Computed values

Crystal  Symmetry  System  Theory  Surface energy per unit area [J/m^2]
B2 In1 O6 Sc1  R-3  (01-12) surface  DFT (r2SCAN)  1.08
Fe6 Ta6 W1  R-3m  (0001) surface  DFT (r2SCAN)  3.00
Gd1 In7 Se19 Te1  P1  (10-1) surface  r²SCAN+rVV10  0.14
As2 Ba1 Sn1  I4/mcm  (211) surface  DFT (r2SCAN)  0.49